Calculated properties

formula	space group	functional	lowest optical phonon at the zone centre (negative if imaginary) [cm⁻¹]
In2GaP3	Cmc21	PET-OMat-S+D3(BJ) (machine-learned potential)	55.76
VSi2	I4/mmm	DFT-PBEsol	307.5